DFT results

GGA-PBEsol run on corundum V2O3 (R-3c), (0001) surface, 4.7 Å film finished: density of states within about 0.2 eV of the Fermi level = 0.733 states/eV per atom, spin polarisation near the Fermi level = 63.12 %
vdW-DF-cx run on WMoVS₆ (tungsten molybdenum vanadium sulfide) (Cm, No. 8), 2D slab, 2 layers finished: density of states within about 0.2 eV of the Fermi level = 0.426 states/eV per atom
r²SCAN run on palladium (Pd) (Fm3̄m, No. 225), (001)-oriented surface, 13.7 Å film finished: density of states within about 0.2 eV of the Fermi level = 2.029 states/eV per atom
LDA run on TiIrO4 (Cmmm) finished: density of states within about 0.2 eV of the Fermi level = 0.356 states/eV per atom
LDA run on CoNiSi₄ (cobalt nickel silicide) (C2/m, No. 12), (100)-oriented surface, 6.2 Å film (remark: doubtful) finished: density of states within about 0.2 eV of the Fermi level = 0.245 states/eV per atom
GGA-PBEsol run on Ru-Rh compound Ru₃Rh (Cmcm, No. 63), (001)-oriented surface, 4.3 Å film finished: density of states within about 0.2 eV of the Fermi level = 1.445 states/eV per atom
GGA-PBEsol run on LaAu (Cmcm), (010) surface, 11.4 Å film finished: density of states within about 0.2 eV of the Fermi level = 1.018 states/eV per atom
PBEsol+D3 run on CuSnO₂ (copper tin oxide) (P4mm, No. 99), 2D slab, 1 layer (remark: doubtful) finished: density of states within about 0.2 eV of the Fermi level = 0.249 states/eV per atom
GGA-PBE run on Ti₂GaSi (titanium gallium silicide), thin film exposing the (010) face, about 10 Å thick (on the ordered crystal's own axes), with Al for the outermost Ga finished: density of states within about 0.2 eV of the Fermi level = 0.898 states/eV per atom, spin polarisation near the Fermi level = -6.06 %, largest spin moment on one atom = 0.572 μB
GGA-PBE run on alpha-titanium, (0001)-oriented surface, 11.5 Å film finished: density of states within about 0.2 eV of the Fermi level = 1.539 states/eV per atom
PBE+rVV10L run on molybdenum ditelluride (MoTe₂) (P2₁/m, No. 11), 2D slab, 1 layer finished: density of states within about 0.2 eV of the Fermi level = 0.260 states/eV per atom
GGA-PBEsol run on ZrCuSi₂ (zirconium copper silicide) (P4/nmm, No. 129), (100)-oriented surface, 7.3 Å film finished: density of states within about 0.2 eV of the Fermi level = 0.574 states/eV per atom
GGA-PBE run on silver tin diselenide (AgSnSe₂) (R3̄m, No. 166) finished: density of states within about 0.2 eV of the Fermi level = 0.254 states/eV per atom, mean Fermi velocity = 8.713 10⁵ m/s
GGA-PBE run on BaHfZn2 (P4/mmm), (110) surface, 5.0 Å film (remark: doubtful) finished: density of states within about 0.2 eV of the Fermi level = 0.622 states/eV per atom
GGA-PBEsol run on Ti-Ta-W compound TiTa₂W₃ (P2/m, No. 10), (100)-oriented surface, 5.6 Å film finished: density of states within about 0.2 eV of the Fermi level = 1.261 states/eV per atom
GGA-PBE run on orthorhombic nickel germanide finished: density of states within about 0.2 eV of the Fermi level = 0.299 states/eV per atom